First-principles data

| Crystal | Theory | Shortest bond from adsorbate Si to surface Mo [Å] | Si-Br bond length within the adsorbate [Å] |
|---|---|---|---|
| SiBr/Mo(110) adsorption system | rev-vdW-DF2 | 2.45 | 2.24 |